SevenNet-l3i5 (machine-learned potential) gives trigonal Au2CuNi3Sn6 [No. 162] a formation energy of -0.20 eV/atom.

HSE06 gives MgNi6As2P2 [Amm2] (remark: doubtful: it includes the strain energy of another functional's geometry) a formation energy of -0.47 eV/atom.

PET-OMat-S (machine-learned potential) gives monoclinic AgRbS3 [No. 15] a formation energy of -0.43 eV/atom.

vdW-DF-C09 predicts that trigonal AgCu4Ni [No. 164] (remark: doubtful: it includes the strain energy of another functional's geometry) has a formation energy of 0.11 eV/atom.